First-principles data

1. hexagonal dipotassium ditelluride (P6_3/mmc, hexagonal), (11-20) surface, 13.9 Å slab: N12 electron affinity (EA) 2.75 eV
2. tetragonal ScHfIr2 (I4/mmm, tetragonal), (100) surface, 8.8 Å slab: optB88-vdW (remark: doubtful: it includes the strain energy of another functional's geometry) E_surf 2.00 J/m²
3. hexagonal AuInSn (P6_3mc, hexagonal), Li-on-Au substitution (Li_Au), site fraction 1/8: DFT-r2SCAN energy of substitution -0.13 eV
4. trigonal TiPt4S3Se7 (P3m1, trigonal), I-on-S substitution (I_S) (site 1 of 3), site fraction 1/9: r2SCAN+D3(BJ) energy of substitution 0.87 eV
5. tetragonal ordered AlP0.4Sb0.6 (I-4m2, tetragonal), (100) surface, 8.3 Å slab: mBEEF (remark: doubtful: it includes the strain energy of another functional's geometry) E_surf 0.68 J/m²
6. orthorhombic Na3AlAs2 (Ibam, orthorhombic): optB88-vdW computed largest E_g near the Fermi energy 0.941 eV, computed electronic gap between occupied and empty levels 0.941 eV
7. rhombohedral AgCuF6 (R-3, rhombohedral): DFT-PBEsol bulk modulus K 25 GPa
8. hexagonal Nb2NiAl3 (P6_3/mmc, hexagonal), neutral vacancy on the Al sublattice (V_Al), supercell size: 36 atoms, reference: pure elements: DFT-PBEsol defect formation enthalpy ΔH_f 3.14 eV
9. monoclinic NaSr2RuO6 (P2_1/c, monoclinic): MS-PBEl maximum spin magnetic moment on a single atom 0.652 Bohr magnetons
10. ScZrSi (P31m), Al substituting for Si (next to 6 Sc and 3 Zr), 1 in 18: r2SCAN+SOC energy of substitution 1.63 eV
11. MnRh5 (P4/mmm), neutral Mn vacancy, 48-atom cell, Mn-rich: SevenNet-0 (machine-learned potential) (remark: doubtful: it relaxed to a cell whose proportions differ from the given one's by over 8%) defect formation enthalpy ΔH_f 1.24 eV
12. orthorhombic Ta4CdRh11 (Ama2, orthorhombic), dopants far apart: r2SCAN+SOC mean density of states in a window of roughly ±0.4 eV centred on E_F 0.549 states/eV per atom
13. monoclinic YInAlN3 (P2_1, monoclinic), neutral Al-on-Y antisite defect (Al_Y), supercell size: 36 atoms: DFT-PBEsol computed largest E_g near the Fermi energy 1.755 eV, computed electronic gap between occupied and empty levels 1.755 eV
14. Cs2Cd2OSe2 (C2/m), (010) surface, 4.3 Å film: DFT-HSE06 IP 3.49 eV
15. rhombohedral PbReF6 (R-3, rhombohedral), neutral Re self-interstitial (Re_i), supercell size: 32 atoms, reference: pure elements: DFT-PBEsol defect formation enthalpy ΔH_f 3.65 eV
16. orthorhombic ordered Sn0.375Ge0.625 (Pmm2, orthorhombic), neutral vacancy on the Sn sublattice (V_Sn) (site 2 of 3), Sn-rich limit, 32-atom supercell: DFT (LDA) (remark: doubtful: it includes the strain energy of another functional's geometry) defect formation enthalpy ΔH_f 2.14 eV
17. Cs3AuO (P63/mmc): DFT-HSE06 computed lowest direct bandgap 2.430 eV
18. rhombohedral CoI3 (R-3, rhombohedral), two-dimensional (2D) nanosheet, number of layers: 1: HSE12s+SOC IP 5.69 eV
19. CdMo11Ir4 (Immm), close pair: DFT-r2SCAN shortest Cd–Cd distance 2.508 Å
20. Ba2Au3Zn4Sn (C222), Ag substituting for Zn (site 2 of 3), 1 in 12: rev-vdW-DF2 mean density of states in a window of roughly ±0.4 eV centred on E_F 0.491 states/eV per atom
21. TiIrSi (Pnma): DFT (LDA) mean density of states in a window of roughly ±0.4 eV centred on E_F 0.651 states/eV per atom
22. PuOCl (P4/nmm), (100) surface, 7.9 Å film: HISS magnetization M 1.67 μB/atom
23. tetragonal Sc2ZnAl2 (P4/mbm, tetragonal), (100) surface, 9.8 Å slab: DFT-HSE06 WF 3.51 eV
24. trigonal CaH2CdO2Cl2 (P3m1, trigonal), neutral Ca-on-Cd antisite defect (Ca_Cd), supercell size: 32 atoms, reference: pure elements: r2SCAN+D4 (remark: doubtful: it includes the strain energy of another functional's geometry) defect formation enthalpy ΔH_f -4.40 eV
25. tetragonal Y3PdZn2 (P4/mmm, tetragonal), (110) surface, 7.5 Å slab: DFT-r2SCAN (remark: doubtful) mean density of states in a window of roughly ±0.2 eV centred on E_F 0.902 states/eV per atom
26. trigonal HfZr2Se3Te3 (P3m1, trigonal), neutral vacancy on the Te sublattice (V_Te) (site 2 of 3), supercell size: 36 atoms: optB88-vdW mean density of states in a window of roughly ±0.4 eV centred on E_F 0.345 states/eV per atom
27. Pb2O3 (P21/c), (001) surface, 14.4 Å film: HISS computed lowest direct bandgap 2.445 eV
28. tetragonal ordered CuIn0.5Ga0.5Te2 (I-42m, tetragonal), Si-on-Ga substitution (Si_Ga), site fraction 1/4: DFT-r2SCAN energy of substitution 1.74 eV
29. LaFePtB2 (F222): DFT (LDA) computed bandgap 0.00 eV
30. rhombohedral BaRh2Sb (R-3m, rhombohedral): r2SCAN+rVV10 mean density of states in a window of roughly ±0.2 eV centred on E_F 0.399 states/eV per atom, average band velocity magnitude at E_F 4.384 10⁵ m/s
31. orthorhombic Ca3MgO4 (Cmmm, orthorhombic), S-on-O substitution (S_O) (next to 5 Ca and 1 Mg), site fraction 1/16: DFT-HSE06 length of lattice vector a 6.725 Å, b-axis lattice constant 9.384 Å, lattice parameter c 3.372 Å, average nearest-neighbor distance at the 6-coordinate dopant site 2.530 Å, ΔV/V (per-atom volumes) 4.606 %
32. AlAsO4 (Cmmm), Cl substituting for O (next to 2 Al and 1 As), 1 in 32: r2SCAN+rVV10 energy of substitution 6.09 eV